Q: What does DFT-r2SCAN give for In6GaAs2PSb4 in Cm?
A: The energy of mixing from In6GaAs3Sb4 and In6GaP3Sb4 in the Cm structure is -1.621 meV/atom.